clean (100)-oriented TiN surface, reaction thiophene → C4H3S* + H* (by C-H scission, with the H going to the surface's N), 1.16 nm² of surface per supercell by r²SCAN+rVV10 (remark: its electronic state is in doubt) => QTAIM charge of the reacting Ti atom at the transition state 1.88 e, QTAIM charge of the reacting N atom at the transition state -1.74 e, QTAIM charge of the reacting C atom at the transition state -0.53 e, QTAIM charge of the reacting H atom at the transition state 0.34 e